Compound; Space group; System; Theory; Remark; Result
Hf4AuC2Bi; P-6m2, no. 187; -; DFT (r2SCAN); -; "field gradient Vzz (Au) -46.1 ×10²¹ V/m²; field gradient's asymmetry (Au) 0.00; quadrupole coupling size (Au) 609 MHz; highest NQR line (Au) 305 MHz; field gradient Vzz (C) 0.02 ×10²¹ V/m²"
ordered In0.5Al0.5N; Pmc2_1, no. 26; O-for-N substitution, site 2b at 0.5 0.37 0.15, in equilibrium with the phases into which the crystal would decompose; r²SCAN with HSE06 band edges; -; formation energy with Fermi level in mid gap -0.18 eV
KTbS2(0001) with a ZnAs(001) overlayer; -; -; r²SCAN+rVV10 with HSE06 band edges; 4f levels left out; "valence offset (film less substrate) -0.70 eV; conduction offset (film less substrate) -2.93 eV"
wolframite InTaO4; P2/c; W on Ta's site, in the growth that favours it most; r²SCAN with HSE06 band edges; -; formation energy with Fermi level in mid gap -0.95 eV